{"formula": "Ag2Ni3Cl8", "sg": "C2/m, monoclinic", "xc": "r2SCAN+U", "formation enthalpy [eV atom⁻¹]": -0.89}
{"formula": "ZnIn2Ga2", "sg": "R-3m, rhombohedral", "xc": "DFT (r2SCAN)", "formation enthalpy [eV atom⁻¹]": 0.13}
{"formula": "Li2Mg3Au2Cd", "sg": "P-4m2", "xc": "DFT (r2SCAN)", "formation enthalpy [eV atom⁻¹]": -0.47}
{"formula": "Ti2SbS6", "sg": "C2/m, monoclinic", "xc": "r2SCAN+rVV10", "formation enthalpy [eV atom⁻¹]": -1.06}
{"formula": "BiScSe2", "sg": "R-3m, rhombohedral", "xc": "r2SCAN+rVV10", "formation enthalpy [eV atom⁻¹]": -1.23}
{"formula": "Ca2Pd3ZnGa4", "sg": "P-4m2", "xc": "DFT (r2SCAN)", "formation enthalpy [eV atom⁻¹]": -0.66}
{"formula": "Cu3(OH)2F4", "sg": "P21/c, monoclinic", "xc": "DFT (r2SCAN)", "formation enthalpy [eV atom⁻¹]": -1.46}
{"formula": "Ta2ZnAl3", "sg": "P63/mmc, hexagonal", "xc": "DFT (r2SCAN)", "formation enthalpy [eV atom⁻¹]": -0.31}
{"formula": "Ti2WRh9", "sg": "P4/mmm, tetragonal", "xc": "DFT (r2SCAN)", "formation enthalpy [eV atom⁻¹]": -0.56}
{"formula": "In5GaF8", "sg": "I-4, tetragonal", "xc": "DFT (r2SCAN)", "formation enthalpy [eV atom⁻¹]": -2.08}
{"formula": "K2NaPuO5", "sg": "Immm, orthorhombic", "xc": "r2SCAN+U", "formation enthalpy [eV atom⁻¹]": -2.15}
{"formula": "In2AlMoO6", "sg": "R3", "xc": "r2SCAN+U", "formation enthalpy [eV atom⁻¹]": -2.24}
{"formula": "Zr3NiGe3", "sg": "C2/m", "xc": "DFT (r2SCAN)", "formation enthalpy [eV atom⁻¹]": -0.86}
{"formula": "HoRh3C", "sg": "Pm-3m, cubic", "xc": "DFT (r2SCAN)", "formation enthalpy [eV atom⁻¹]": -0.60}
{"formula": "PbHgCl4", "sg": "C2/c", "xc": "r2SCAN+rVV10", "formation enthalpy [eV atom⁻¹]": -1.13}
{"formula": "EuAuIn", "sg": "Pnma", "xc": "DFT (r2SCAN)", "formation enthalpy [eV atom⁻¹]": -0.77}